## YCuSi (P63/mmc)
PBEsol results
ω_log: 17.0 meV
λ_ep⟨(ħω)²⟩: 150 meV²

## cubic Laves phase LaAl2 (Fd-3m)
PBEsol results
ω_log: 14.9 meV
clean-limit London penetration depth: 67 nm
clean-limit coherence length: 121 nm
superconducting gap anisotropy on the Fermi surface: 25 %
λ_ep⟨(ħω)²⟩: 225 meV²

## Cr3Si-type Mo3Sn
PBEsol results
ω_log: 20.8 meV
clean-limit London penetration depth: 45 nm
clean-limit coherence length: 675 nm
λ_ep⟨(ħω)²⟩: 222 meV²

## LaRh4Al6 (P-6m2, no. 187)
PBEsol results
ω_log: 14.1 meV
clean-limit London penetration depth: 56 nm
clean-limit coherence length: 1862 nm
λ_ep⟨(ħω)²⟩: 152 meV²

## TlPbSe2 (Cmmm)
PBEsol results
ω_log: 6.9 meV
clean-limit London penetration depth: 90 nm
clean-limit coherence length: 41 nm
superconducting gap anisotropy on the Fermi surface: 72 %

## PdAg3 (Pm-3m, no. 221)
PBEsol results
ω_log: 12.9 meV
λ_ep⟨(ħω)²⟩: 25 meV²

## TiGa2Si (I4/mmm, no. 139)
r2SCAN results
ω_log: 20.7 meV
defect-free London length λ_L with the r2SCAN functional: 62 nm
ξ_0 (clean limit, r2SCAN): 93 nm
relative width of the superconducting gap distribution on the Fermi surface (r2SCAN functional): 89 %
electron–phonon coupling constant times mean square phonon energy in r2SCAN: 393 meV²

## tetragonal GeP (I4mm, no. 107)
PBEsol results
ω_log: 21.3 meV
λ_ep⟨(ħω)²⟩: 218 meV²

## TiMo2C2 (P-3m1, no. 164)
PBEsol results
ω_log: 32.8 meV
clean-limit London penetration depth: 50 nm
clean-limit coherence length: 1226 nm
λ_ep⟨(ħω)²⟩: 859 meV²

## A15 Ti3Au
PBEsol results
ω_log: 22.0 meV
clean-limit London penetration depth: 66 nm
clean-limit coherence length: 1002 nm
λ_ep⟨(ħω)²⟩: 227 meV²

## TaAs2S2 (R3m)
PBEsol results
ω_log: 13.2 meV
clean-limit London penetration depth: 80 nm
clean-limit coherence length: 56 nm
superconducting gap anisotropy on the Fermi surface: 129 %
λ_ep⟨(ħω)²⟩: 309 meV²

## BaSn (Cmcm, no. 63)
PBEsol results
ω_log: 8.1 meV
λ_ep⟨(ħω)²⟩: 18 meV²

## NaGaSi (P4/nmm)
PBEsol results
ω_log: 7.6 meV
clean-limit London penetration depth: 65 nm
clean-limit coherence length: 2101 nm
λ_ep⟨(ħω)²⟩: 148 meV²

## Ra2Pd2Ag (Immm, no. 71)
PBEsol results
ω_log: 6.4 meV
λ_ep⟨(ħω)²⟩: 18 meV²

## Pd2CuH2 (I4/mmm, no. 139)
PBEsol results
ω_log: 40.7 meV
clean-limit London penetration depth: 41 nm
clean-limit coherence length: 1288 nm
superconducting gap anisotropy on the Fermi surface: 120 %
λ_ep⟨(ħω)²⟩: 1369 meV²

## NaPdAg6 (Fm-3m)
PBEsol results
ω_log: 11.7 meV
λ_ep⟨(ħω)²⟩: 21 meV²

## Hf3NbC4 (Pm-3m, no. 221)
PBEsol results
ω_log: 34.7 meV
clean-limit London penetration depth: 46 nm
clean-limit coherence length: 1482 nm
λ_ep⟨(ħω)²⟩: 932 meV²

## LuPdCd (P-62m, no. 189)
PBEsol results
ω_log: 8.4 meV
clean-limit London penetration depth: 70 nm
clean-limit coherence length: 408 nm
λ_ep⟨(ħω)²⟩: 59 meV²

## Ti2Nb2Hg (I4/mmm, no. 139)
PBEsol results
ω_log: 15.8 meV
clean-limit London penetration depth: 54 nm
clean-limit coherence length: 236 nm
superconducting gap anisotropy on the Fermi surface: 57 %
λ_ep⟨(ħω)²⟩: 204 meV²
clean-limit depairing current density: 15 MA/cm²

## BaMg (Pm-3m, no. 221)
PBEsol results
ω_log: 8.8 meV
λ_ep⟨(ħω)²⟩: 48 meV²

## BaSn3 (P6_3/mmc, no. 194)
PBEsol results
ω_log: 8.1 meV
clean-limit London penetration depth: 49 nm
clean-limit coherence length: 490 nm
superconducting gap anisotropy on the Fermi surface: 37 %
λ_ep⟨(ħω)²⟩: 57 meV²

## ScMo2AlC2 MAX phase
PBEsol results
ω_log: 27.9 meV
clean-limit London penetration depth: 78 nm
clean-limit coherence length: 658 nm
λ_ep⟨(ħω)²⟩: 721 meV²

## TlInPb2 (R-3m, no. 166)
PBEsol results
ω_log: 5.2 meV
clean-limit London penetration depth: 37 nm
clean-limit coherence length: 222 nm
superconducting gap anisotropy on the Fermi surface: 33 %
λ_ep⟨(ħω)²⟩: 38 meV²

## LuGa3 (Pm-3m)
PBEsol results
ω_log: 13.1 meV
clean-limit London penetration depth: 33 nm
clean-limit coherence length: 552 nm
superconducting gap anisotropy on the Fermi surface: 24 %
λ_ep⟨(ħω)²⟩: 126 meV²

## LiCoSi (P4/nmm)
PBEsol results
ω_log: 21.9 meV
λ_ep⟨(ħω)²⟩: 167 meV²

## B2 ScAl
PBEsol results
ω_log: 18.7 meV
λ_ep⟨(ħω)²⟩: 90 meV²

## YRhH3 (Pm-3m)
PBEsol results
ω_log: 22.5 meV
clean-limit London penetration depth: 42 nm
clean-limit coherence length: 296 nm
superconducting gap anisotropy on the Fermi surface: 20 %
λ_ep⟨(ħω)²⟩: 1430 meV²

## ScZrPS (P4/mmm)
PBEsol results
ω_log: 18.0 meV
clean-limit London penetration depth: 40 nm
clean-limit coherence length: 141 nm
superconducting gap anisotropy on the Fermi surface: 57 %
λ_ep⟨(ħω)²⟩: 322 meV²

## Ac2Cu (P-3m1, no. 164)
PBEsol results
ω_log: 5.7 meV
clean-limit London penetration depth: 90 nm
clean-limit coherence length: 63 nm
superconducting gap anisotropy on the Fermi surface: 43 %
λ_ep⟨(ħω)²⟩: 44 meV²

## Mg2PdSi2 (I41/amd)
PBEsol results
ω_log: 14.4 meV
clean-limit London penetration depth: 73 nm
clean-limit coherence length: 200 nm
superconducting gap anisotropy on the Fermi surface: 47 %
λ_ep⟨(ħω)²⟩: 236 meV²

## Mo2IrB2 (Immm, no. 71)
r2SCAN results
ω_log: 21.1 meV
defect-free London length λ_L with the r2SCAN functional: 51 nm
ξ_0 (clean limit, r2SCAN): 154 nm
relative width of the superconducting gap distribution on the Fermi surface (r2SCAN functional): 60 %
electron–phonon coupling constant times mean square phonon energy in r2SCAN: 540 meV²

## AlB2 (P6/mmm, no. 191)
PBEsol results
ω_log: 47.7 meV
clean-limit London penetration depth: 26 nm
clean-limit coherence length: 969 nm
superconducting gap anisotropy on the Fermi surface: 106 %
λ_ep⟨(ħω)²⟩: 1473 meV²